Calculated properties

With PBEsol, we obtain for Fe<sub>2</sub>NCl (space group C2, monoclinic) a volumetric mass density of 5.320 g/cm3, an average nearest-neighbour interatomic distance of 1.950 Å, a unit cell dimension a of 4.921 Å, a b-axis lattice constant of 3.741 Å, a c-axis length of 5.578 Å and a lattice parameter β (conventional cell) of 101.6 °.
With PBE, we obtain for BeCdO2 (space group P3m1) a volumetric mass density of 5.603 g/cm3, an average nearest-neighbour interatomic distance of 1.787 Å, a unit cell dimension a of 3.091 Å, a c-axis length of 5.497 Å and a mean bond length between the Cd site and its 4 nearest neighbours of 2.168 Å.
With PBE, we obtain for Si (space group Ia-3) a volumetric mass density of 2.515 g/cm3, an average nearest-neighbour interatomic distance of 2.337 Å, a unit cell dimension a of 6.670 Å and a minimum nearest-neighbour distance for Si of 2.337 Å. Experiment gives it a density of 2.559 g/cm³ (Si-III (gamma), cubic, metastable, after pressure release) and a = 6.636 Å (bc8).
With PBEsol, we obtain for diamond (carbon) a volumetric mass density of 3.557 g/cm3, an average nearest-neighbour interatomic distance of 1.539 Å, a unit cell dimension a of 3.553 Å and a mean bond length between the C site and its 4 nearest neighbours of 1.539 Å. In the lab, it shows a density of 3.5 g/cm³ (diamond, CVD) and a = 3.56 Å (diamond, 298 K).
With rev-vdW-DF2, we obtain for RuPI (space group P-6m2, hexagonal) a volumetric mass density of 6.767 g/cm3, an average nearest-neighbour interatomic distance of 2.563 Å, a unit cell dimension a of 3.509 Å, a c-axis length of 11.92 Å and a mean bond length between the Ru site and its 6 nearest neighbours of 2.563 Å.
Calculations on CSi<sub>3</sub> (space group P-4m2, tetragonal) with PBEsol yield a volumetric mass density of 2.743 g/cm3, an average nearest-neighbour interatomic distance of 2.051 Å, a unit cell dimension a of 3.411 Å, a c-axis length of 5.011 Å and a mean bond length between the C site and its 4 nearest neighbours of 1.977 Å.
Calculations on MnCo<sub>3</sub> (space group Cmmm, orthorhombic) with PBE yield a volumetric mass density of 8.482 g/cm3, an average nearest-neighbour interatomic distance of 2.443 Å, a unit cell dimension a of 2.777 Å, a b-axis lattice constant of 4.052 Å, a c-axis length of 8.064 Å and a mean bond length between the Co site and its 8 nearest neighbours of 2.451 Å.
Calculations on sulvanite Cu3NbS4 (space group P-43m) (-1% uniaxial strain along [001]) with PBEsol yield a volumetric mass density of 4.292 g/cm3, an average nearest-neighbour interatomic distance of 2.316 Å, a shortest S–neighbor distance in the first coordination shell of 2.306 Å, a distance from S to its farthest first-shell neighbor of 2.335 Å and a mean ε<sub>trans</sub> of 0.129 %.
Calculations on A15 V<sub>3</sub>Ir with PBE yield a volumetric mass density of 10.48 g/cm3, an average nearest-neighbour interatomic distance of 2.461 Å, a unit cell dimension a of 4.781 Å and a mean bond length between the Ir site and its 12 nearest neighbours of 2.673 Å. Experiment gives it a = 4.788 Å (A15).
With PBEsol, we obtain for Sr<sub>2</sub>ZrGeO<sub>6</sub> (space group Fm-3m, cubic) a volumetric mass density of 5.845 g/cm3, an average nearest-neighbour interatomic distance of 2.092 Å, a unit cell dimension a of 7.907 Å and a mean bond length between the Ge site and its 6 nearest neighbours of 1.895 Å.
With PBEsol, we obtain for FeNi<sub>2</sub>Pt (space group Pmmm, orthorhombic) a volumetric mass density of 12.81 g/cm3, an average nearest-neighbour interatomic distance of 2.496 Å, a unit cell dimension a of 2.600 Å, a b-axis lattice constant of 3.518 Å, a c-axis length of 5.219 Å and a mean bond length between the Ni site and its 12 nearest neighbours of 2.567 Å.
Calculations on WSiC<sub>2</sub> (space group P3m1, trigonal) with PBEsol yield a volumetric mass density of 8.533 g/cm3, an average nearest-neighbour interatomic distance of 1.935 Å, a unit cell dimension a of 3.092 Å, a c-axis length of 11.09 Å and a mean bond length between the W site and its 4 nearest neighbours of 2.039 Å.